Calculated properties

According to r2SCAN meta-GGA, TaNbSi₂ (space group R-3m, rhombohedral) (under 20 GPa) has a density of states within about 0.2 eV of the Fermi level of 0.539 states/eV per atom.
According to DFT-LDA, TaVO5 (space group Pm) has a formation energy of -2.83 eV per atom.
According to DFT-LDA, Pt₂Pd₂GeSi₃ (space group Pm, monoclinic) has a density of states within about 0.2 eV of the Fermi level of 0.247 states/eV per atom.
At the CHGNet 0.3.0 (machine-learned potential) level, Li₂TaNbO₆ (space group R3, rhombohedral) (biaxially strained by +3% in the (0001) plane) shows a volume of 11.5 Å³ per atom.
According to HSE06+D3(BJ), Ag₃Cu₃N₂ (space group P-4m2, tetragonal) (uniaxial strain ε = +1.5% along [110]) has a computed band gap of 1.30 eV.
According to r2SCAN meta-GGA, CsCa₄AsO₃ (space group P-6m2, hexagonal) has an electron effective mass of 0.42 electron masses.
According to DFT-LDA, HfZrO4 (space group Pmmn) (remark: doubtful: it includes the strain energy of another functional's geometry) has a formation energy of -3.90 eV per atom.
According to GGA-PBE, PdCo₂Ni (space group Pmm2, orthorhombic) has a formation energy of 0.06 eV per atom.
At the GGA-PBEsol level, CrWN₂ (space group P-6m2, hexagonal) (biaxially strained by -1.5% in the (0001) plane) shows a density of states within about 0.2 eV of the Fermi level of 0.754 states/eV per atom, a mean Fermi velocity of 3.653 10⁵ m/s, a largest spin moment on one atom of 0.056 μB and an energy relative to the unstrained cell of 10.17 meV/atom.
According to PET-OMat-S (machine-learned potential), Ga₂SbP₂As (space group Imm2, orthorhombic) has a volume of 23.7 Å³ per atom.
At the SevenNet-l3i5 (machine-learned potential) level, YSc₂N₃ (space group P-3m1, trigonal) (biaxially strained by +1% in the (0001) plane) shows a volume of 12.8 Å³ per atom.
According to GGA-PBEsol, ScInN2 (space group Cm) has a shortest distance from In to its first shell of neighbours of 2.268 Å and a longest distance from In to its first shell of neighbours of 2.364 Å.
At the GGA-PBE level, Al₃InP₄ (space group P-43m, cubic) (biaxially strained by -0.5% in the (001) plane) shows an electron effective mass of 0.45 electron masses.
According to rev-vdW-DF2, Mg₂CdSnO₄ (space group Pmm2, orthorhombic) has a volume of 16.7 Å³ per atom.
According to SevenNet-l3i5 (machine-learned potential), RuRhAl2 (space group Pm) has a volume of 13.5 Å³ per atom.
According to GFN1-xTB (tight binding), SnGeSi (space group P-3m1) (-1.5% uniaxial strain along [11-20]) has an energy relative to the unstrained cell of 1.411 meV/atom and a uniaxial stress, positive in tension of -1.118 GPa.